Calculated properties

## α-Al2O3 (R-3c), Mg on Al's site next to N on O's site, charge 0, spin 1, about C1 symmetry, nucleus: O with 4 Al at 1.86 to 1.99 Å, 2.58 Å from the atom with the most spin
r²SCAN on HSE06 geometries results
eQV_zz/h at the ¹⁷O nucleus: 1.78 MHz
spin-up minus spin-down electron count in the atom's Voronoi cell: 0.060 electrons